formula, space group, method, ΔE_ads(CO) at the HSE06-D4 level [eV]
(0 0 1)-oriented Cu1 Ga5 Se8 surface, P-42m, the study of adsorption in HSE06+D4 (starting from r2SCAN+rVV10's structures), -0.68